Calculated properties

DFT (PBE) run on ordered Hf0.6Zr0.4N (R-3m), -0.5% biaxial strain in the (0001) plane finished: volume = 11.8 Å^3/atom
DFT (PBEsol) run on Li3InH8N4 (I-4) finished: volume = 10.1 Å^3/atom
PW91 run on Hf4CN2 (Cmme), at 2.5 GPa finished: volume = 13.6 Å^3/atom
DFT (PBEsol) run on SnGe2Te3 (P-3m1), +3% uniaxial strain along [11-20] finished: volume = 27.8 Å^3/atom
DFT-LDA run on Ca4AsBiO (I4mm) finished: volume = 23.5 Å^3/atom
PBE+D3(BJ) run on GaInAsSb (R3m), -4.5% biaxial strain in the (0001) plane finished: volume = 27.5 Å^3/atom
DFT (r2SCAN) run on YSc4N5 (C2/m) finished: volume = 12.1 Å^3/atom
rev-vdW-DF2 run on PbSi4C2Ge3 (R3m), -1.2% biaxial strain in the (0001) plane finished: volume = 17.2 Å^3/atom